harmonic transition-state theory on optB88-vdW//rev-vdW-DF2 gives the reaction Ru(cyclo[C(CH(CH2)(CH3))CHCHC(CH3)CHCH])* → Ru* + cyclo[C(CH(CH2)(CH3))CHCHC(CH3)CHCH]* on Ru(10-15) (remark: the same calculation in rev-vdW-DF2 missed its lab check on barriers; the barrier may be far too high, as the path may not begin at the reactant's lowest pose) a base-10 logarithm of the forward reaction rate constant in s⁻¹ at 200 °C of 3.3, a base-10 logarithm of the forward reaction rate constant in s⁻¹ at 300 °C of 5.1, a base-10 logarithm of the forward reaction rate constant in s⁻¹ at 400 °C of 6.3 and a log10 kb (s⁻¹ per site, unit coverages) at 300 °C of 6.3.
harmonic transition-state theory on r²SCAN+rVV10//rev-vdW-DF2 gives the reaction RhHCl2* → RhCl2* + H* on Rh(111) (remark: the same calculation in rev-vdW-DF2 missed its lab check on barriers; the slab's lower magnetic state isn't used) a base-10 logarithm of the forward reaction rate constant in s⁻¹ at 200 °C of 12.9, a base-10 logarithm of the forward reaction rate constant in s⁻¹ at 300 °C of 13.0, a base-10 logarithm of the forward reaction rate constant in s⁻¹ at 400 °C of 13.0 and a log10 kb (s⁻¹ per site, unit coverages) at 300 °C of 12.0.
harmonic transition-state theory on optB88-vdW//rev-vdW-DF2 predicts that the elementary step MoOCl4* → MoOCl3* + Cl* on O-covered Mo(321) with 10.8 preadsorbed O atoms per nm² (A = 1.11 nm²) (remark: the same calculation in rev-vdW-DF2 missed its lab check on clean surfaces' barriers; the layer rearranges into a higher form than its reference, and a lower one may exist; it may split as it lands; the barrier may be too high, as the path starts above the reactants' lowest state; may be too fast, as any rise to the separated fragments isn't counted) has a base-10 logarithm of the forward reaction rate constant in s⁻¹ at 200 °C of 3.4, a base-10 logarithm of the forward reaction rate constant in s⁻¹ at 300 °C of 5.1 and a base-10 logarithm of the forward reaction rate constant in s⁻¹ at 400 °C of 6.2.
harmonic transition-state theory on r²SCAN+rVV10//rev-vdW-DF2 gives the reaction Si(CH3)(N(C(CH3)(NCH3))(CH3))* → Me-amd* + SiCH3* on Ir(111) (Me-amd: N,N'-dimethylacetamidinate) (remark: the same calculation in rev-vdW-DF2 missed its lab check on barriers) a base-10 logarithm of the forward reaction rate constant in s⁻¹ at 200 °C of 10.5, a base-10 logarithm of the forward reaction rate constant in s⁻¹ at 300 °C of 11.0, a base-10 logarithm of the forward reaction rate constant in s⁻¹ at 400 °C of 11.3 and a log10 kb (s⁻¹ per site, unit coverages) at 300 °C of 6.2.
harmonic transition-state theory on optB88-vdW//rev-vdW-DF2 gives CH2CCHCCH* → CH2CCHC* + CH* on Ni/Si-terminated NiSi(111) (remark: the same calculation in rev-vdW-DF2 missed its lab check on barriers; the saddle has no imaginary mode on a rigid slab; a much lower path may exist) a base-10 logarithm of the forward reaction rate constant in s⁻¹ at 200 °C of -8.9, a base-10 logarithm of the forward reaction rate constant in s⁻¹ at 300 °C of -5.2, a base-10 logarithm of the forward reaction rate constant in s⁻¹ at 400 °C of -2.5, a log10 kb (s⁻¹ per site, unit coverages) at 300 °C of -0.4 and a log10 of the reaction probability per incident gas molecule at 300 °C of 0.0.
harmonic transition-state theory on r²SCAN+rVV10//rev-vdW-DF2 predicts that the conversion of adsorbed Ti(N(CH3)2)2Cl2 and Al(CH3)3 species into adsorbed Ti(N(CH3)2)2Cl and Al(CH3)3Cl species on γ-TiAl(110) with Al termination (remark: the same calculation in rev-vdW-DF2 missed its lab check on barriers; the saddle is only one stage's, and another may be higher; DFT didn't follow the whole path; the slab's lower magnetic state isn't used) has a lg(kf/s⁻¹) at 200 °C, site-normalised, unit coverages of 3.0, a lg(kf/s⁻¹) at 300 °C, site-normalised, unit coverages of 5.0, a lg(kf/s⁻¹) at 400 °C, site-normalised, unit coverages of 6.4 and a log10 kb (s⁻¹ per site, unit coverages) at 300 °C of 8.1.